DFT results

With PBEsol, we obtain for ordered Ca2Sn0.5Si0.5O4 [Cmmm, No. 65] a cell volume per atom of 12.0 Å^3/atom.